First-principles data

Q: What does r2SCAN give for Al diffusion along the (11-23)[1-100] symmetric tilt grain boundary in hcp Ru (remark: this method missed its lab check)?
A: The segregation energy referenced to the solute's lowest-energy site in bulk Ru (negative values favor segregation) is -0.78 eV.